Calculated properties

- zinc-blende SnC: optB88-vdW bulk modulus K 115 GPa
- SnPb5C2Ge4 [C2]: PET-OMAD-S (machine-learned potential) bulk modulus K 51 GPa
- ordered Hf1.5Ti0.5CN [P4mm, tetragonal]: PBE bulk modulus K 247 GPa
- iridium palladium zinc boride (Ir2PdZnB2) [Cc, monoclinic]: PET-MAD-S 1.6 (machine-learned potential) bulk modulus K 216 GPa